compound; symmetry; functional; remark; result; experimental value
CsHf5Ta2N8; P-6m2; r2SCAN; -; net magnetization 0.0 μ_B/atom; -
Ag2ZnSnTe3S; Cm; r2SCAN+rVV10; -; compression modulus 50 GPa; -
Zr2GeSiSe2; P-4m2; r2SCAN; -; "shear modulus 74 GPa; modulus of elasticity 181 GPa"; -
Ag3MgAlSiO6; P-6c2; HSE06; -; calculated Eg 2.6 eV; -
(100) Ga11AlO18 surface; Cm; r2SCAN+rVV10; -; surface energy γ 0.9 J m⁻²; -
(001) BaTa10C9 surface; P4/mmm; r2SCAN; -; surface energy γ 0.5 J m⁻²; -
Pb2Ta2O7; P2/c; r2SCAN; -; mean atomic volume 14 Å^3/atom; -
Ag2CuPSe4; I-4; HSE06+D3; -; "calculated minimum direct energy gap 1.51 eV; calculated energy gap including spin-orbit interaction 1.44 eV; density 5.80 g/cm3; energy above the lowest-energy combination of other phases 20 meV per atom"; -
(010) LiGdHg7Zn7Se8S8 surface; Cm; r2SCAN+rVV10; perhaps lowered by a distortion; surface energy γ 0.6 J m⁻²; -
AgAsSe2; C2/c; r2SCAN+rVV10; -; enthalpy of formation -0.1 eV atom⁻¹; AgAsSe2 (phase not stated): formation enthalpy = -54.4 kJ/mol (298 K, EMF)
LiCdAlF6; P-6c2; HSE06; -; calculated Eg 7.5 eV; -
Cs3TaO3(O2); Cm; r2SCAN; -; net magnetization 0.0 μ_B/atom; -